{"formula": "HfZrSn2O8", "sg": "Immm", "xc": "DFT-LDA", "remark": "doubtful: it includes the strain energy of another functional's geometry", "mixing enthalpy with respect to Cmmm HfSnO4 and Cmmm ZrSnO4 [meV/atom]": 0.183}